DFT results

crystal  space group  system  method  remark  surface energy [J m⁻²]
Au1 Co2 Cu1 Sn4(10-10) slab  P-3m1, no. 164  10.5 Å thin film  PBEsol  -  1.17
wurtzite AlP  P63mc  (11-20) surface, 15.4 Å film  PET-OMAD-S+D3(BJ) (machine-learned potential)  -  1.22
NbW  Fd-3m  (111) surface, 7.4 Å film  PBEsol+SOC  -  3.29
Cu1 Pt5(010) slab  Cmmm, no. 65  17.4 Å thin film  PBEsol  -  2.14
Ag1 P1 Sr1(11-20) slab  P63/mmc, no. 194  4.4 Å thin film  HSE06  -  0.80
Ag1 Cu2 Mg1(100) slab  I4/mmm, no. 139  3.8 Å thin film  LDA  doubtful: it includes the strain energy of another functional's geometry  1.52
Co6 Hf1 Zn5(010) slab  Cmmm, no. 65  12.2 Å thin film  PBEsol  -  2.13
Co3Ga2Ge2  Immm  (100) surface, 5.8 Å film  HSE06  doubtful: it includes the strain energy of another functional's geometry  1.49
Ni3 V2(001) slab  Cmcm, no. 63  6.1 Å thin film  PET-OMat-S (machine-learned potential)  -  2.36
Cd1 Cu2 Ge1 Se1 Te3(010) slab  Cm, no. 8  8.5 Å thin film  PET-OMat-S (machine-learned potential)  -  0.38
In1 Zn1 Zr2(100) slab  I4/mmm, no. 139  6.5 Å thin film  r2SCAN+SOC  doubtful: it includes the strain energy of another functional's geometry  1.51
Al1 Co2 Cu2(10-11) slab  R-3m, no. 166  4.4 Å thin film  HSE06  doubtful: it includes the strain energy of another functional's geometry  0.38